DFT results

SrCuP (P-6m2, No. 187), Rb_Sr, 1 out of 8 by HSE06 -> mean density of states in a window of roughly ±0.4 eV centred on EF 0.124 states/eV per atom